{"formula": "Rb₂YNpSe₄", "sg": "P2/m, #10", "xc": "r²SCAN+rVV10", "magnetisation μ0M [T]": 0.19}
{"formula": "Mg₃Ga₂Cl₈", "sg": "C2/m, #12", "xc": "r²SCAN+rVV10", "average volume per atom [Å^3/atom]": 25.3}
{"formula": "LiTlPaCl₆", "sg": "P3̄1c, #163", "xc": "r²SCAN+rVV10", "electron effective mass [m_e]": 38.00}
{"formula": "Y5Si3", "sg": "I4/mcm", "xc": "DFT (r2SCAN)", "plasma frequency ωp [eV]": 1.94, "rms electron group velocity at EF [×10⁵ m/s]": 1.92, "λ × ρ0 [×10⁻¹⁶ Ω m²]": 28.2, "smallest principal plasma frequency [eV]": 1.56, "ωp,max [eV]": 2.10, "best-axis ρλ [×10⁻¹⁶ Ω m²]": 24.3}
{"formula": "SrScPt₂Zn", "sg": "I4̄m2, #119", "xc": "DFT (r2SCAN)", "worst-axis ρ0λ [×10⁻¹⁶ Ω m²]": 21.9}
{"formula": "NbIrP", "sg": "Pnma, #62", "xc": "DFT (r2SCAN)", "Nb-4d N(EF) per eV per Nb atom": 0.61, "Ir-5d N(EF) per eV per Ir atom": 0.21, "P-3p N(EF) per eV per P atom": 0.060}
{"formula": "C₁₃H₁₄N₆O₂", "sg": "P1̄, #2", "xc": "r²SCAN+rVV10", "VB1–VB2 splitting [eV]": 0.17}
{"formula": "CuV(PO4)2", "sg": "P21/m", "xc": "DFT (r2SCAN)", "bulk modulus B [GPa]": 51}
{"formula": "C4H4O3N2", "sg": "P-1", "xc": "r²SCAN+rVV10", "VB1–VB2 splitting [eV]": 0.10}
{"formula": "Ba₂MgAg₄In₃", "sg": "P4̄m2, #115", "xc": "DFT (r2SCAN)", "DOS at EF [per eV per atom]": 0.70}
{"formula": "Y₂ScMg₃", "sg": "P4/mmm, #123", "xc": "DFT (r2SCAN)", "plasma frequency ωp [eV]": 3.56, "rms electron group velocity at EF [×10⁵ m/s]": 3.80, "λ × ρ0 [×10⁻¹⁶ Ω m²]": 16.3, "smallest principal plasma frequency [eV]": 3.55, "ωp,max [eV]": 3.57, "best-axis ρλ [×10⁻¹⁶ Ω m²]": 16.3}
{"formula": "Mg₂Nb₂MoO₈", "sg": "C2/c, #15", "xc": "r²SCAN+U", "magnetic moment per atom [μB/atom]": 0.08}